First-principles data

SevenNet-l3i5 (machine-learned potential) predicts that rhombohedral ScLaBiFeO₆ [R3, rhombohedral] (-0.75% uniaxial strain parallel to [0001]) (remark: not the ground state) has a mean atomic volume of 13.2 Å³/atom.
SevenNet-l3i5 (machine-learned potential) predicts that hexagonal Zn₃PAs [P6̄m2, hexagonal] has a formation energy from the elements of -0.16 eV/atom.
vdW-DF-cx gives a 2D slab of Mo₂S₃Se (+2% equibiaxial in-plane strain) an electron effective mass m* of 0.45 m0.
r2SCAN meta-GGA predicts that rhombohedral La₂MnAlO₆ [R3̄, rhombohedral] has a magnetic moment of 0.40 μB/atom.
GGA-PBEsol predicts that MnTe [P63/mmc] (+1% biaxial strain in the (0001) plane) (remark: doubtful) has an electronic DOS in a window of about ±0.2 eV centered on the Fermi energy of 0.408 states/eV per atom.
GGA-PBEsol predicts that In2Al2S3Se [Pm] has a lattice constant a of 4.538 Å, a lattice parameter b of 3.799 Å, a c of 10.29 Å, a mass per unit volume of 4.296 g/cc, a mean nearest-neighbour distance of 2.439 Å and an interaxial angle β in the conventional cell of 90.48 deg.
r2SCAN meta-GGA gives tetragonal TiCo₂Al [P4/mmm, tetragonal] a magnetic moment of 0.25 μB/atom. In experiments on TiCo2Al (L2_1, Fm-3m), the saturation moment per atom is 0.175 μB.
PW91 gives rhombohedral TaNbC₂ [R3̄m, rhombohedral] (remark: doubtful: it includes the strain energy of another functional's geometry) an E − E(P3m1 ordering) of -1.801 meV per atom.